PBEsol ΔSCF on HSE06+D3(BJ) geometries run on amorphous Al2O3 on SnO(001), Al atom (bonded to 4 O at 1.87 to 1.94 Å and 1 Sn at 2.66 Å; 1.3 Å from the defect's centre; 0.6 Å into the amorphous Al2O3 from the interface) at a regular Sn-Al bond with added H (charge +1; 0.3 Å into the SnO from the interface) in a stack (remark: atoms' shifts narrowly missed their lab check; one small model of the interface; the passivant doesn't stay bonded at the defect; the named bond stays whole, and another breaks; the frozen core made Al's shifts 12% off in test molecules) finished: core-level Al 2p binding-energy shift (relative to the mean line inside the amorphous Al2O3 without the defect) = 0.52 eV, initial-state part of the Al 2p shift (relative to the mean line inside the amorphous Al2O3 without the defect) = 1.46 eV, final-state (screening) part of the Al 2p shift (relative to the mean line inside the amorphous Al2O3 without the defect) = -0.94 eV
HSE06 ΔSCF run on Al0.25Ga0.75N(0001) with an overlayer of Al2O3, Al atom (bonded to 1 H at 1.69 Å and 4 O at 1.80 to 1.88 Å; bonded to the added H; 1.7 Å into the amorphous Al2O3 from the interface at the Ga face (0001) of Al0.25Ga0.75N) at interstitial H (charge -1; 0.3 Å into the amorphous Al2O3 from the interface at the Ga face (0001) of Al0.25Ga0.75N) in a stack (remark: atoms' shifts narrowly missed their lab check; one small model of the interface; the glass has partly ordered; the frozen core made Al's shifts 12% off in test molecules; includes this model's interface dipole) finished: core-level Al 2p binding-energy shift (relative to the mean line inside the Al0.25Ga0.75N without the defect) = 0.05 eV
PBEsol ΔSCF on r²SCAN geometries run on metal-insulator-metal stack (amorphous Al2O3, TiN(001) electrodes), Al atom (bonded to 3 O at 1.84 to 1.87 Å; 1.6 Å from the defect's centre; 3.6 Å into the amorphous Al2O3 from the electrode's outer plane) at an O vacancy (2.2 Å into the amorphous Al2O3 from the electrode's outer plane) in a stack (remark: atoms' shifts narrowly missed their lab check; one small model of the interface; the stack has a lower, rebuilt form; the frozen core made Al's shifts 12% off in test molecules) finished: core-level Al 2p binding-energy shift (relative to the same atom without the defect) = -0.96 eV, initial-state part of the Al 2p shift (relative to the same atom without the defect) = -0.07 eV, final-state (screening) part of the Al 2p shift (relative to the same atom without the defect) = -0.89 eV
PBEsol ΔSCF on r²SCAN geometries run on alpha-Al2O3 in R-3c, Zn replacing Al paired with F replacing O, charge -2, atom: Al with 1 F at 1.77 Å and 5 O at 1.89 to 2.05 Å, 1.8 Å from the defect (remark: such values missed their lab check, which had only other elements) finished: core-level Al 2p binding-energy shift (relative to the perfect crystal) = -0.69 eV
r²SCAN ΔSCF run on amorphous Al2O3 layer between (110)-oriented molybdenum electrodes with an additional 6.2 oxygen atoms per square nanometre, Al atom (bonded to 4 O at 1.76 to 2.04 Å and 1 N at 1.85 Å; bonded to the added N; 2.6 Å into the amorphous Al2O3 from the electrode's outer plane) at N on O's site (1.0 Å outside the electrode's outer plane) in a stack (remark: atoms' shifts narrowly missed their lab check; one small model of the interface; the stack has a lower, rebuilt form; includes a wider rearrangement of the stack; atoms move off their sites; the frozen core made Al's shifts 12% off in test molecules) finished: core-level Al 2p binding-energy shift (relative to the same atom without the defect) = -0.39 eV
PBEsol ΔSCF on HSE06 geometries run on amorphous Al2O3 film on bixbyite-phase In2O3(001), Al atom (bonded to 4 O at 1.75 to 1.84 Å; 1.9 Å from the defect's centre; 0.9 Å into the amorphous Al2O3 from the interface) at an O vacancy (charge 0; 0.1 Å into the amorphous Al2O3 from the interface) in a stack (remark: atoms' shifts narrowly missed their lab check; one small model of the interface; includes a wider rearrangement of the stack; the frozen core made Al's shifts 12% off in test molecules) finished: core-level Al 2p binding-energy shift (relative to the same atom without the defect) = 0.09 eV, initial-state part of the Al 2p shift (relative to the same atom without the defect) = 0.17 eV, final-state (screening) part of the Al 2p shift (relative to the same atom without the defect) = -0.08 eV
HSE06 ΔSCF on r²SCAN geometries run on alpha-quartz GeO2, Si replacing Ge paired with Al replacing Ge, charge -1, atom: Al with 4 O at 1.74 to 1.75 Å, part of the defect (remark: such values missed their lab check, which had only other elements) finished: core-level Al 2p binding-energy shift (relative to Al on Ge's site at charge -1) = 0.04 eV
r²SCAN ΔSCF run on wurtzite AlN, N self-interstitial paired with Y replacing Al, charge -3, atom: Al with 5 N at 1.91 to 2.02 Å, 2.0 Å from the defect (remark: such values missed their lab check, which had only other elements) finished: core-level Al 2p binding-energy shift (relative to the perfect crystal) = -1.74 eV, initial-state part of the Al 2p shift (relative to the perfect crystal) = -1.61 eV, final-state (screening) part of the Al 2p shift (relative to the perfect crystal) = -0.13 eV
r²SCAN ΔSCF run on HfZrO4 in Pc, Ti replacing Hf paired with Al replacing Hf, polar orthorhombic phase, Hf and Zr in alternate (001) planes, charge -1, atom: Al with 6 O at 1.89 to 2.15 Å, part of the defect (remark: such values missed their lab check, which had only other elements) finished: core-level Al 2p binding-energy shift (relative to Al on Hf's site at charge -1) = -0.12 eV, initial-state part of the Al 2p shift (relative to Al on Hf's site at charge -1) = -0.13 eV, final-state (screening) part of the Al 2p shift (relative to Al on Hf's site at charge -1) = 0.01 eV
r²SCAN ΔSCF on HSE06 geometries run on SiO2 on the polar faces of Al0.25Ga0.75N, Al atom (bonded to 1 F at 1.67 Å and 3 N at 1.86 to 1.89 Å; bonded to the added F; 0.9 Å into the Al0.25Ga0.75N from the interface at the metal face (0001) of Al0.25Ga0.75N) at a Ga dangling bond (backed by three N) with added F (charge 0; at the interface at the metal face (0001) of Al0.25Ga0.75N) in a stack (remark: atoms' shifts narrowly missed their lab check; one small model of the interface; the passivant doesn't stay bonded at the defect; the defect has rebonded away from its first site; the frozen core made Al's shifts 12% off in test molecules) finished: core-level Al 2p binding-energy shift (relative to the same atom without the defect) = -1.01 eV
HSE06 ΔSCF on r²SCAN geometries run on rhombohedral perovskite LaAlO3, missing La atom paired with F replacing O, charge -2, atom: Al with 5 O at 1.86 to 1.91 Å and 1 F at 1.98 Å, 2.0 Å from the defect (remark: such values missed their lab check, which had only other elements) finished: core-level Al 2p binding-energy shift (relative to the perfect crystal) = 0.15 eV
PBEsol ΔSCF on HSE06 geometries run on a-Al2O3/a-In3GaZn2O8 stack, Al atom (bonded to 3 O at 1.76 to 1.86 Å and 1 Al at 2.77 Å; 1.5 Å from the defect's centre; 2.0 Å into the amorphous Al2O3 from the interface) at an O vacancy (charge 0; 2.1 Å into the amorphous Al2O3 from the interface) in a stack (remark: atoms' shifts narrowly missed their lab check; one small model of the interface; the frozen core made Al's shifts 12% off in test molecules) finished: core-level Al 2p binding-energy shift (relative to the same atom without the defect) = -0.21 eV, initial-state part of the Al 2p shift (relative to the same atom without the defect) = 0.50 eV, final-state (screening) part of the Al 2p shift (relative to the same atom without the defect) = -0.71 eV